Simulation summary

r2SCAN predicts that a (001) thin film of ZnWO₄ (zinc tungstate) (~8 Å slab cut parallel to {101} of the tetragonal parent structure, with Se occupying the outermost O sites) has a computed electronic band gap of 0.23 eV.